compound	system	method	remark	quadrupole coupling C_Q of ⁷¹Ga [MHz]
a-InGaZnO$_4$ cooled at a rate of 270 × 10¹² K/s	Ga atom (bonded to 5 O at 1.83 to 2.05 Å), quenched structure 8, no defects	HSE06 on r²SCAN geometries	such values missed their lab check; a learned potential made the glass	-17.7